DFT results

| crystal | symmetry | system | method | remark | result |
|---|---|---|---|---|---|
| HgZn₂S₃ | R3, rhombohedral | arsenic on the sulfur site (As_S) (site 2 of 4), substitution level 1/24 | r2SCAN | - | calculated largest eigenvalue gap in the neighborhood of the Fermi level 1.301 eV; calculated energy separation between the highest filled and lowest empty states 0.000 eV |
| Pd₃Au₃Cu₂ | Immm, orthorhombic | (100) surface, 3.9 Å thick | vdW-DF3-opt2 | - | density of states within about 0.2 eV of the Fermi energy 0.630 states/eV per atom |
| TiPd | - | (010) slab, around 11 Å in thickness, indices relative to the ordered structure's axes | r2SCAN | - | density of states within about 0.2 eV of the Fermi energy 1.217 states/eV per atom |
| CoNiW₂P₄ | P3̄m1, trigonal | (101̄0) surface, 8.6 Å thick | HISS | - | density of states within about 0.2 eV of the Fermi energy 0.316 states/eV per atom |
| Ca₃RhCu | Pmmn, orthorhombic | - | HISS | doubtful | density of states within about 0.2 eV of the Fermi energy 0.467 states/eV per atom |
| VMnCoSi | F4̄3m, cubic | (110) surface, 7.9 Å thick | PBEsol | - | γ_surf 2.55 J/m2 |
| NaTaBr₆ | C2/m, monoclinic | nanosheet, layer count 2 | HSE06+D3 | - | mean distance to the closest neighbouring atom 2.558 Å; thickness d from the bottommost to the topmost atom 9.439 Å; average spacing between adjacent layers 5.822 Å |
| IrCo₅ | P6̄2m, hexagonal | (101̄0) surface, 15.1 Å thick | r2SCAN | - | density of states within about 0.2 eV of the Fermi energy 0.766 states/eV per atom; spin polarization around the Fermi energy -65.17 %; maximum spin magnetic moment on a single atom 2.159 μ_B |